Simulation summary

When quartz (silicon(IV) oxide) in P3_221, #154 is calculated with r2SCAN, the temperature derivative of the energy gap at 300 K is -0.78 meV/K, the energy gap shift due to zero-point motion is -744 meV, the band gap renormalization at 300 K is -870 meV, the band gap shift ΔE_g at 300 K relative to 0 K is -126 meV and the orientationally averaged clamped-ion permittivity is 2.40. As measured, it has an electronic permittivity of 2.4 (α-quartz).

We ran r2SCAN on Ca2Ga2SiO6(OH)2 in I-42m, #121 and found that its electron-phonon contribution to the band gap temperature coefficient at 300 K (fixed lattice) is -1.46 meV/K, its zero-point vibrational correction to the bandgap without lattice expansion is -857 meV and its constant-volume vibrational band-gap renormalisation at 300 K is -1097 meV.

When CdZn3Se4 in P-43m is calculated with r2SCAN, the temperature derivative of the energy gap at 300 K is -0.37 meV/K, the energy gap shift due to zero-point motion is -72 meV, the band gap renormalization at 300 K is -150 meV, the band gap shift ΔE_g at 300 K relative to 0 K is -78 meV and the orientationally averaged clamped-ion permittivity is 6.50.

We ran r2SCAN on Mg3CdSe4 in P-43m and found that its electron-phonon contribution to the band gap temperature coefficient at 300 K (fixed lattice) is -0.71 meV/K, its zero-point vibrational correction to the bandgap without lattice expansion is -125 meV and its constant-volume vibrational band-gap renormalisation at 300 K is -280 meV.

When BaSrZnP2 in Cmc2_1, #36 is calculated with r2SCAN, the electron-phonon contribution to the band gap temperature coefficient at 300 K (fixed lattice) is -0.17 meV/K, the zero-point vibrational correction to the bandgap without lattice expansion is -64 meV and the constant-volume vibrational band-gap renormalisation at 300 K is -96 meV.

We ran r2SCAN on indium orthoniobate in P2/c, #13 and found that its electron-phonon contribution to the band gap temperature coefficient at 300 K (fixed lattice) is -0.63 meV/K, its zero-point vibrational correction to the bandgap without lattice expansion is -469 meV and its constant-volume vibrational band-gap renormalisation at 300 K is -566 meV.

When tellurium(VI) oxide in R-3c, #167 is calculated with r2SCAN, the electron-phonon contribution to the band gap temperature coefficient at 300 K (fixed lattice) is -0.58 meV/K, the zero-point vibrational correction to the bandgap without lattice expansion is -405 meV and the constant-volume vibrational band-gap renormalisation at 300 K is -497 meV.

When SrTaSbO6 in P-31c, #163 is calculated with r2SCAN, the temperature derivative of the energy gap at 300 K is -0.92 meV/K, the energy gap shift due to zero-point motion is -615 meV, the band gap renormalization at 300 K is -776 meV, the band gap shift ΔE_g at 300 K relative to 0 K is -161 meV and the orientationally averaged clamped-ion permittivity is 3.60.

When t-tellurium is calculated with r2SCAN, the electron-phonon contribution to the band gap temperature coefficient at 300 K (fixed lattice) is -0.20 meV/K, the zero-point vibrational correction to the bandgap without lattice expansion is -18 meV and the constant-volume vibrational band-gap renormalisation at 300 K is -65 meV.

When ordered Mg0.5Cd0.5O in R-3m, #166 is calculated with r2SCAN, the electron-phonon contribution to the band gap temperature coefficient at 300 K (fixed lattice) is -0.50 meV/K, the zero-point vibrational correction to the bandgap without lattice expansion is -364 meV and the constant-volume vibrational band-gap renormalisation at 300 K is -433 meV.

When yttrium orthoscandate in Pnma, #62 is calculated with r2SCAN, the temperature derivative of the energy gap at 300 K is -0.79 meV/K, the energy gap shift due to zero-point motion is -596 meV, the band gap renormalization at 300 K is -723 meV, the band gap shift ΔE_g at 300 K relative to 0 K is -127 meV and the orientationally averaged clamped-ion permittivity is 4.30.

We ran r2SCAN on InGaO3 II and found that its temperature derivative of the energy gap at 300 K is -0.79 meV/K, its energy gap shift due to zero-point motion is -436 meV, its band gap renormalization at 300 K is -557 meV, its band gap shift ΔE_g at 300 K relative to 0 K is -121 meV and its orientationally averaged clamped-ion permittivity is 4.10.

When delafossite YCuO2 in R-3m, #166 is calculated with r2SCAN, the temperature derivative of the energy gap at 300 K is -0.58 meV/K, the energy gap shift due to zero-point motion is -290 meV, the band gap renormalization at 300 K is -404 meV, the band gap shift ΔE_g at 300 K relative to 0 K is -114 meV and the orientationally averaged clamped-ion permittivity is 4.60.

We ran r2SCAN on ordered Ga0.5Al0.5Sb in I-42d, #122 and found that its temperature derivative of the energy gap at 300 K is -0.33 meV/K, its energy gap shift due to zero-point motion is -44 meV, its band gap renormalization at 300 K is -115 meV, its band gap shift ΔE_g at 300 K relative to 0 K is -71 meV and its orientationally averaged clamped-ion permittivity is 12.20.

When chalcopyrite magnesium silicon arsenide in I-42d, #122 is calculated with r2SCAN, the electron-phonon contribution to the band gap temperature coefficient at 300 K (fixed lattice) is -0.32 meV/K, the zero-point vibrational correction to the bandgap without lattice expansion is -65 meV and the constant-volume vibrational band-gap renormalisation at 300 K is -129 meV.

When zinc blende cadmium monosulfide in F-43m, #216 is calculated with r2SCAN, the temperature derivative of the energy gap at 300 K is -0.47 meV/K, the energy gap shift due to zero-point motion is -96 meV, the band gap renormalization at 300 K is -196 meV, the band gap shift ΔE_g at 300 K relative to 0 K is -100 meV and the orientationally averaged clamped-ion permittivity is 5.50. In the lab, it shows an electronic permittivity of 5.27 (zincblende).

When MgSiAsP in Cc, #9 is calculated with r2SCAN, the electron-phonon contribution to the band gap temperature coefficient at 300 K (fixed lattice) is -0.30 meV/K, the zero-point vibrational correction to the bandgap without lattice expansion is -73 meV and the constant-volume vibrational band-gap renormalisation at 300 K is -131 meV.

We ran r2SCAN on Zn3BeO4 in Pmn2_1, #31 and found that its temperature derivative of the energy gap at 300 K is -0.42 meV/K, its energy gap shift due to zero-point motion is -343 meV, its band gap renormalization at 300 K is -406 meV, its band gap shift ΔE_g at 300 K relative to 0 K is -63 meV and its orientationally averaged clamped-ion permittivity is 3.80.

When Sc2WO6 in P4_2/mnm, #136 is calculated with r2SCAN, the temperature derivative of the energy gap at 300 K is -0.33 meV/K, the energy gap shift due to zero-point motion is -516 meV, the band gap renormalization at 300 K is -558 meV, the band gap shift ΔE_g at 300 K relative to 0 K is -42 meV and the orientationally averaged clamped-ion permittivity is 5.10.

When ZnSnAsP in I2_12_12_1, #24 is calculated with r2SCAN, the electron-phonon contribution to the band gap temperature coefficient at 300 K (fixed lattice) is -0.23 meV/K, the zero-point vibrational correction to the bandgap without lattice expansion is -33 meV and the constant-volume vibrational band-gap renormalisation at 300 K is -82 meV.

When lithium aluminum molybdate in P-1, #2 is calculated with r2SCAN, the electron-phonon contribution to the band gap temperature coefficient at 300 K (fixed lattice) is -1.55 meV/K, the zero-point vibrational correction to the bandgap without lattice expansion is -943 meV and the constant-volume vibrational band-gap renormalisation at 300 K is -1257 meV.

When ZnAl2Te2Se2 in C2 is calculated with r2SCAN, the temperature derivative of the energy gap at 300 K is -0.54 meV/K, the energy gap shift due to zero-point motion is -90 meV, the band gap renormalization at 300 K is -205 meV, the band gap shift ΔE_g at 300 K relative to 0 K is -115 meV and the orientationally averaged clamped-ion permittivity is 6.60.

We ran r2SCAN on RhPSe in P2_13, #198 and found that its temperature derivative of the energy gap at 300 K is -0.39 meV/K, its energy gap shift due to zero-point motion is -86 meV, its band gap renormalization at 300 K is -157 meV, its band gap shift ΔE_g at 300 K relative to 0 K is -71 meV and its orientationally averaged clamped-ion permittivity is 17.40.

When Ga8As7P in F-43m is calculated with r2SCAN, the thermal expansion contribution to the band gap temperature coefficient at 300 K is -0.14 meV/K, the zero-point lattice expansion (ZPLE) contribution to the band gap ZPR is -33 meV and the lattice-expansion term of the band-gap renormalisation at 300 K is -54 meV.